initially clean Ag(111) after adsorption of 13.9 O atoms per nm², surface area of 0.86 nm² per cell by r2SCAN+rVV10 (remark: a rebuilt layer, which a real surface needn't reach) -> mean net atomic charge (Bader) before modification, surface Ag that gains 1 added O neighbors 0.00 e, Q_Bader (mean, after modification) of surface Ag bonded to 1 added O 0.18 e, average backbond length to Ag before the modification for surface Ag bound to 1 of the added O (intact backbonds only) 2.880 Å, average length of the unbroken Ag–Ag back bonds after surface modification, for surface Ag atoms with 1 added O attached 2.902 Å